r²SCAN+rVV10 gives a single H adatom on the Cu(110) surface (remark: this method missed its lab check on barriers) an Ed (hopping, easiest direction) of 0.154 eV.
GGA-PBEsol predicts that fcc Al symmetric tilt Σ5 (210)/[001] GB with Hg solute (one solute atom per 0.89 nm²) (remark: only its sign in r2SCAN was checked against measurements) has a solute-induced change in the work of separation per solute atom in the Rice-Wang model, lowest-energy site on either fracture surface (negative = embrittling) of -0.47 eV.
HSE06//r²SCAN+rVV10 gives the reaction H(surface) + HF(g) → F(surface) + H2(g) on Si0.5Ge0.5(100)-(2×1), with one H on each dimer atom, after replacing 4.9 H per nm² by F (1.23 nm² cell) (remark: r2SCAN+rVV10 missed its lab check on metals; a rebuilt layer, which a real surface needn't reach; one random arrangement of the alloy) a mean ΔE_rxn from zero up to this coverage of -0.63 eV and an average reaction energy from 3.3 per nm² to this coverage of -0.21 eV.
CCSD(T)//ωB97X-D3(BJ) predicts that the gas-phase dissociative ionization e⁻ + HfCpMe → HfCp⁺ + CH3 + 2 e⁻ (remark: not checked against measurements; a ground state's spin is unsure) has a thermochemical threshold at 0 K of 9.11 eV.
r²SCAN predicts that a-MoN (without spin) (remark: a learned potential made the glass) has a mean net atomic charge of Mo from Bader analysis of 1.40 e and a mean net atomic charge of N from Bader analysis of -1.40 e.
binary-encounter-Bethe (BEB) theory on Hartree-Fock orbitals with an ωB97M-V threshold predicts that gaseous WClBr2 (name: dibromochlorotungsten) (remark: not checked against measurements; Hartree-Fock's electronic state may differ from DFT's) has a peak total electron-impact ionisation cross-section of 15.0 Å² and a peak position of the electron-impact ionization cross section of 66 eV.
rev-vdW-DF2//r²SCAN+rVV10 gives the reaction Hf* + F* + HBr(g) → HfBr* + HF(g) at a top Hf atom (originally bonded to 6 F) on a-HfF4 (1.39 nm² cell) (remark: not checked against measurements; one site of one small amorphous model) a ΔE_uptake of the ligand of 0.22 eV.
RPBE//rev-vdW-DF2 gives the CH3C(O)CHCCHC + O → CH2C(O)CHCCHC + OH reaction with all species adsorbed on Ir(111) (remark: not checked against measurements) a reaction energy for separately adsorbed reactants and products of 0.40 eV.
LAK + Boltzmann transport with a constant mean free path gives C49 HfSi2 (Cmcm) (r2SCAN structure, axes c < a < b) (remark: not checked against measurements) a three-axis-averaged transverse orbital Δρ/ρ(0) at Bℓ = 100 T nm (ℓ the mean free path) of 2.0 %, a three-axis-averaged transverse orbital Δρ/ρ(0) at Bℓ = 1000 T nm (ℓ the mean free path) of 57 %, a longitudinal orbital MR (three-axis average, field × mean free path = 100 T nm) of 1.3 % and a longitudinal orbital MR (three-axis average, field × mean free path = 1000 T nm) of 31 %.
PBE0-D3(BJ) gives the gas-phase reaction InH2Cl → InH + HCl (remark: not checked against measurements) a ΔH‡ (298 K), one step of 170.1 kJ mol⁻¹ and a Δ‡S (one step, 298 K, 1 bar) of 7 J/(mol K).
RPBE + harmonic transition-state theory on rescaled rev-vdW-DF2 geometries and vibrations predicts that hydrogen ingress at the (110) face of tungsten (1.8 H atoms/nm², from its most stable site up to 2.15 Å deep to that 2.15 to 4.3 Å deep, no tunneling) has a common logarithm of the first-order rate constant (s⁻¹) at 200 °C of 9.3, a common logarithm of the first-order rate constant (s⁻¹) at 300 °C of 10.0 and a common logarithm of the first-order rate constant (s⁻¹) at 400 °C of 10.5.
CCSD(T)//PBE0-D3(BJ) gives the gas-phase reaction YMe3 + H2O → YMe2(OH) + CH4 (remark: not checked against measurements) a reaction enthalpy ΔHr at T = 298 K of -201.4 kJ mol⁻¹.